Fe2Ni3Cu [P4/mmm], +1.5% biaxial strain in the (110) plane / OFR2 / net moment 1.14 μB per atom
GeI3 [R-3], at 2 GPa / rev-vdW-DF2 / volume 36.4 Å³ per atom
Cr2PdTe6 [P-31m, no. 162], at 2 gigapascals / PBEsol+SOC / net moment 0.56 μB per atom
CsRbHgTe [P-43m, no. 215] / HSE06 / computed band gap 2.55 eV
BaSi7P10 [P1, no. 1] / HSE06 / longest distance from P to its first shell of neighbours 2.303 Å
Ba2ZnWO6 [Fm-3m, no. 225] / DD-RSH-CAM / computed smallest direct gap 5.402 eV
InAl3STe5 [Cm, no. 8], at 3 gigapascals / r²SCAN (remark: doubtful) / mean electron mass 0.26 electron masses
HfZrSiP [P-6m2, no. 187] / TM / density of states within about 0.2 eV of the Fermi level 0.676 states/eV per atom
KMn2F7 [Cmmm, no. 65] / PBEsol / lowest optical phonon at the zone centre (negative if imaginary) -97.27 cm⁻¹
Mo8Ni [I4/mmm, no. 139] / HSE06 / computed band gap 0.00 eV
V2MoSi [Ama2, no. 40] / r²SCAN / reflectance at 589 nm 59.78 % / refractive index at 193 nm 1.631 / extinction coefficient at 193 nm 2.336
LaCeMn2Al6 [Fm-3m, no. 225] / MACE-MPA-0 (machine-learned potential) / volume 19.2 Å³ per atom
CaBi2GeO6 [R3, no. 146] / PBEsol / volume 13.4 Å³ per atom
SnGe2SiO8 [Cmmm, no. 65], +0.8% [010] uniaxial strain / r²SCAN / volume 9.7 Å³ per atom
LaEuTi2O6 [P4/mmm, no. 123] / PBEsol / largest spin moment on one atom 6.560 μB
Li2LaSi2 [P4/mmm, no. 123] / vdW-DF2 / energy of formation -0.39 eV per atom
CaAt2 [P-3m1], +3% biaxial strain in the (0001) plane / r²SCAN+D3(BJ) / mean electron mass 0.22 electron masses
WMn2Ni [P4/mmm] / r²SCAN-L / net moment 0.50 μB per atom
Ti2S3 [R-3], +3% uniaxial strain along [11-20] / HSE06 / volume 17.7 Å³ per atom
AlGa2N2P [Imm2, no. 44] / r²SCAN / energy of formation -0.62 eV per atom
Mn3Co2Ni7 [Pmmm] / MEAM (force field) (remark: without LO-TO splitting) / top optical phonon 308 cm⁻¹
GaAlAsSb [P2/m, no. 10] / r²SCAN / mean distance from the As site to its 4 nearest neighbours 2.542 Å
TaMoRu2Ni2Si6 [Cm, no. 8], uniaxially strained by +3% along [001], zero transverse strain / r²SCAN / mean distance to the nearest neighbour 2.439 Å / shortest distance from Ru to its first shell of neighbours 2.448 Å / longest distance from Ru to its first shell of neighbours 2.538 Å
VCoNiSi3 [R3m, no. 160], +1.5% [1-100] uniaxial strain / SevenNet-0 (machine-learned potential) / energy relative to the unstrained cell 1.204 meV/atom / uniaxial stress, positive in tension 1.986 GPa
MnNi2As [P4/mmm], -0.8% biaxial strain in the (001) plane / r²SCAN / net moment 0.08 μB per atom
Ti3Ir2NiGa2Si [Amm2] / PBEsol / volume 14.1 Å³ per atom
C22H15Br2O6P [P1, no. 1] / SevenNet-0+D3(BJ) (machine-learned potential) / shear modulus (Hill average) 5.41 GPa / Young's modulus (Hill average) 14.12 GPa / Poisson's ratio (Hill average) 0.305
KV2S2O [P4/mmm] / PBEsol / density of states within about 0.4 eV of the Fermi level 0.341 states/eV per atom / largest spin moment on one atom 1.312 μB
TaNb2MoS8 [Pmm2, no. 25], at 1.5 gigapascals / r²SCAN+D3(BJ) / density of states within about 0.4 eV of the Fermi level 0.535 states/eV per atom
Pt3Ni2Al [Cmmm, no. 65] / SevenNet-0 (machine-learned potential) / bulk modulus 199 GPa
InAl3P3As [P3m1, no. 156] / HSE06 (remark: doubtful: it includes the strain energy of another functional's geometry) / energy of formation -0.58 eV per atom
KTlO [C2/m, no. 12] / evGW@r²SCAN / computed band gap 2.53 eV